According to DD-PBE0 on HSE06 geometries, indium at the hafnium position in ferroelectric orthorhombic hafnia (charge -2, spin 1/2, about C1 symmetry, nucleus: O with 3 Hf at 2.08 to 2.17 Å, 2.53 Å from the atom with the most spin) (remark: this charge is never the stable one; the electron may be partly the host's own) has an a_iso(¹⁷O) of -56.5 MHz, an anisotropic ¹⁷O hyperfine coupling constant b (A∥ = a + 2b) of -4.86 MHz and a net unpaired spin inside the atomic Voronoi polyhedron of 0.058 electrons.